| Compound | Space group | System | Functional | Result |
|---|---|---|---|---|
| TiTaC2 | R-3m | +1% biaxial strain in the (0001) plane, other dimensions held | PBEsol | density of states N(E) averaged over approximately E_F ± 0.2 eV 0.300 states/eV per atom; mean Fermi velocity ⟨v_F⟩ 6.643 10⁵ m/s; strain energy per atom 4.576 meV per atom; average in-plane stress (σ_xx + σ_yy)/2 (tensile > 0) 7.025 GPa |
| Sn2AsI | #26 | -2.4% [001] uniaxial strain | LDA | density of states N(E) averaged over approximately E_F ± 0.2 eV 0.231 states/eV per atom |
| GeSi3C3Sn | #8 | biaxially strained by +0.75% in the (001) plane | PBEsol | density of states N(E) averaged over approximately E_F ± 0.2 eV 0.128 states/eV per atom; strain energy per atom 1.366 meV per atom; average in-plane stress (σ_xx + σ_yy)/2 (tensile > 0) 1.970 GPa |
| InCa3 | #225 | biaxially strained by -0.75% in the (111) plane | PBEsol | density of states N(E) averaged over approximately E_F ± 0.2 eV 0.690 states/eV per atom; mean Fermi velocity ⟨v_F⟩ 4.055 10⁵ m/s; strain energy per atom 0.747 meV per atom; average in-plane stress (σ_xx + σ_yy)/2 (tensile > 0) -0.544 GPa |